## Ca$_{4}$CdCuO$_{6}$ (space group C2/m)
HSE06 results
remark: doubtful: the cell and its end members may not have kept one structure
energy of mixing from Ca2CuO3 and Ca2CdO3 in the Immm structure: -38.00 meV/atom